- NbMoSi3C5 (P3m1): SevenNet-l3i5 (machine-learned potential) mean atomic volume 11.6 Å³ per atom
- Sc5Ru4In (P4/mmm): PET-OMat-S (machine-learned potential) enthalpy of formation -0.54 eV atom⁻¹
- Ni4AuIn (C2/m): r2SCAN mean density of states in a window of roughly ±0.2 eV centred on E_F 1.198 states/eV per atom
- Si-V: HSE03 theoretical energy gap 0.00 eV; vs experiment: Si (diamond, Fd-3m): band gap = 1.14 eV (298 K)